Calculated properties

At the level of a mean-field microkinetic model on RPBE//rev-vdW-DF2 (worse than guessing on published processes), thermal ALD of Ir on Ir(211) from Ir(acac)3, then NH3 (doses: 10 Pa for 2 s then 100 Pa for 10 s, with 5 s purges, acac: acetylacetonate) (remark: this model missed its lab check; every site acts as a step edge in the model; the model has no sink for the precursor's carbon, so any that stays limits growth; no growth of Ir; that may be false, as this functional puts deposition too far uphill) shows a net Ir growth per cycle (100 °C) of 0.00 atoms/nm², a net Ir growth per cycle (200 °C) of 0.00 atoms/nm², a net Ir growth per cycle (300 °C) of 0.00 atoms/nm² and a net Ir growth per cycle (400 °C) of 0.00 atoms/nm².